Calculated properties

In experiments on Ge (Fd-3m), the defect level above the valence band is 0.32 eV (for Cu, substitutional acceptor, -/2-, Hall vs temperature) and the defect level below the conduction band is 0.26 eV (for Cu, acceptor, substitutional, 2-/3-, Hall vs temperature). r2SCAN meta-GGA gives Cu on Ge's site in diamond-cubic Ge (Fd-3m) (net spin 2 μB at charge -1 and 1 μB at charge -2) (remark: the spin is unsure; depends on the cell's size; this method missed its lab check) a transition level above valence band (-1/-2) of 0.30 eV and a transition level below conduction band (-1/-2) of 0.14 eV.

r2SCAN ΔSCF on r2SCAN+rVV10 geometries predicts that a C atom (in C5H5Ru; bonded to H, 2 C and Ru; one of 5 alike) of the adsorbed product of the step RuCp2 → Ru(C5H5)* + C5H5* on bare W(110) (coverage 0.88 per nm²) (remark: not checked against measurements; the product may have lower forms) has a core-level C 1s binding-energy shift (relative to C bonded to H, 2 C and Ru in gaseous RuCp2, after adding the adsorbate-free surface's work function) of -0.86 eV, an initial-state part of the C 1s shift (relative to C bonded to H, 2 C and Ru in gaseous RuCp2, after adding the adsorbate-free surface's work function) of 1.18 eV and a final-state (screening) part of the C 1s shift (relative to C bonded to H, 2 C and Ru in gaseous RuCp2, after adding the adsorbate-free surface's work function) of -2.04 eV.

HSE06 on r2SCAN geometries gives an O atom (bonded to 1 In and 2 Zn; 3.85 Å from the defect) at interstitial H (charge -1; as H on metal; nearest metals Zn at 1.6 Å, Ga at 2.4 Å, Ga at 2.6 Å, Zn at 3.3 Å and Zn at 3.4 Å) in amorphous InGaZnO4 (cooled at 270 K/ps) (remark: such values missed their lab check; a learned potential made the glass; usually not the lowest form at this charge; includes a lasting rearrangement of the glass) a quadrupole coupling C_Q of ¹⁷O of 4.69 MHz.

ωB97M-V//ωB97X-D3(BJ) predicts that H⁻ formation from gas-phase V(O)H$_3$⁻ by neutral loss of V(O)H$_2$ (remark: not checked against measurements) has a dissociation energy at 0 K of 3.71 eV.